| compound | space group | system | functional | a-axis ρ₀λ figure of merit in the constant-mean-free-path approximation [×10⁻¹⁶ Ω m²] | ρλ along the b axis at constant λ [×10⁻¹⁶ Ω m²] | ρ₀λ product along c (constant mean free path approximation) [×10⁻¹⁶ Ω m²] | ρ·λ (constant-MFP model, with ρ taken as 3/Tr σ) [×10⁻¹⁶ Ω m²] |
|---|---|---|---|---|---|---|---|
| epsilon-SnCu3 | Pmmn | r2SCAN-relaxed structure, a < c < b | r²SCAN+SOC | 9.51 | 9.56 | 10.4 | 9.79 |